Crystal; Space group; Method; Result
hexagonal TiSe2; P6_3mc; r²SCAN+rVV10; "per-atom electron population of the occupied Ti(3d) states 2.7; band center ε_3d − EF of occupied Ti states -3.05 eV; per-atom electron population of the occupied Se(4p) states 4.5; band center ε_4p − EF of occupied Se states -3.03 eV"
rhombohedral Sc4Co2Au; R-3m; r2SCAN meta-GGA; max. atomic-sphere spin moment ms 1.08 μ_B
orthorhombic YFe4Si2; Pnnm; r2SCAN meta-GGA; "local magnetic moment on Y -0.11 μ_B; local magnetic moment on Si -0.07 μ_B"
C16H15AgClN3; P-1; r²SCAN+rVV10; "EFG Vzz (Ag) -27.1 ×10²¹ V/m²; EFG asymmetry parameter η at the Ag site 0.20; EFG Vzz (Cl) 10.7 ×10²¹ V/m²; EFG asymmetry parameter η at the Cl site 0.09; magnitude of e²qQ/h at the Cl site 21.1 MHz; highest nuclear quadrupole resonance frequency of chlorine 10.6 MHz"